{"compound": "parallel bilayer of GaSe-type AlTe on InSe midway between AbbA BccB and AbbA CaaC stacking", "system": "stacking listed bottom to top, anions in uppercase, layers strained to a common in-plane lattice constant", "method": "HSE06-D3(BJ) on r²SCAN+rVV10 geometries", "remark": "not checked against measurements; sensitive to the layer spacing, which this method didn't relax", "energy relative to AbbA BccB stacking [meV per unit cell]": 29.49}
{"compound": "bilayer of GaSe-type In2SSe (Se-In-In-S from the bottom) on InSe midway between AbbA BccB and AbbA CaaC stacking", "system": "stacking listed bottom to top, anions in uppercase, layers strained to a common in-plane lattice constant", "method": "HSE06-D3(BJ) on r²SCAN+rVV10 geometries", "remark": "not checked against measurements; sensitive to the layer spacing, which this method didn't relax", "energy relative to AbbA BccB stacking [meV per unit cell]": 27.10}
{"compound": "R-type InSe bilayer shifted halfway from AbbA BccB to AbbA CaaC stacking", "system": "-1% equibiaxial strain, bottom-up stacking notation, uppercase anions", "method": "rev-vdW-DF2", "remark": "not checked against measurements; sensitive to the choice of valence shells", "energy relative to AbbA BccB stacking [meV per unit cell]": 18.49, "interlayer spacing between the facing atomic planes [Å]": 3.169}